{"compound": "2H-aluminum nitride", "system": "(0001) plane strained biaxially by -1%", "method": "DFT-LDA", "energy relative to the unstrained cell [meV/atom]": 3.044, "mean in-plane stress, positive in tension [GPa]": -4.883}
{"compound": "cubic ordered Hf₀.₂₅Ti₀.₇₅N", "space_group": "No. 221", "system": "in the Ti₃CrN₄ lattice", "method": "vdW-DF-C09", "density of states within about 0.2 eV of the Fermi level [states/eV per atom]": 0.359}